At the rev-vdW-DF2 level, the band of the bend of OH bonded to Ga and Si (one mode per cell) at the reacting site after the step O-H* + GaMe3 → O-GaMe2* + CH4 on low-cristobalite SiO2(101) (single-silanol coverage: 4.9 nm⁻²) (in-plane cell area of 1.6 nm²) (remark: not checked against measurements; the product may have lower forms) shows an IR intensity per cell with the field normal to the surface of 55 km/mol.

According to rev-vdW-DF2, the band of the antisymmetric C-H stretch of CH2 bonded to C and Si (mixed with the antisymmetric C-H stretch of CH2 bonded to two C; one mode per cell) at the reacting site after the step Si-H* + Si(nPr)(OMe)3 → Si-Si(nPr)(OMe)2* + MeOH on Si(100)-(2×1)-H phase with all dimers doubly occupied as H–Si–Si–H (in-plane cell area of 1.2 nm²) (remark: not checked against measurements; the product may have lower forms) has an IR intensity per cell with the field normal to the surface of 4.1 km/mol.